Computed values

Calculations on rhombohedral MgIn4SnSe8 (R3m) with r²SCAN+rVV10 yield an imaginary dielectric function ε2 (interband only) at 0.5 eV of 2.7, an imaginary dielectric function ε2 (interband only) at 0.75 eV of 1.3, an imaginary dielectric function ε2 (interband only) at 1 eV of 1.5, an imaginary dielectric function ε2 (interband only) at 1.25 eV of 2.5, an imaginary dielectric function ε2 (interband only) at 1.5 eV of 1.1 and an imaginary dielectric function ε2 (interband only) at 2 eV of 1.8.
Calculations on La2YNi2 (Cmmm) with DFT-r2SCAN yield an imaginary dielectric function ε2 (interband only) at 0.5 eV of 62, an imaginary dielectric function ε2 (interband only) at 0.75 eV of 53, an imaginary dielectric function ε2 (interband only) at 1 eV of 43, an imaginary dielectric function ε2 (interband only) at 1.25 eV of 34, an imaginary dielectric function ε2 (interband only) at 1.5 eV of 29 and an imaginary dielectric function ε2 (interband only) at 2 eV of 21.